Simulation summary

When W at the Hf position (WHf) in m-hafnium oxide (N↑ − N↓ equivalent to 0 μB at q = +2 and 1 μB at q = +1) is calculated with r²SCAN (remark: the host also self-traps holes; such barriers missed their lab check, and real ones can be far lower), the classical capture barrier from the configuration-coordinate curves (hole capture at charge +1) is 0.65 eV and the Marcus capture barrier (hole capture at charge +1) is 0.55 eV. When Sc on Si's site in beta-Si3N4 [P63/m] (net spin 1 μB at charge 0 and 0 μB at charge -1) is calculated with DD-r2SCAN (remark: from an extrapolated curve; such barriers missed their lab check, and real ones can be far lower), the classical capture barrier from the configuration-coordinate curves (hole capture at charge -1) is 0.06 eV.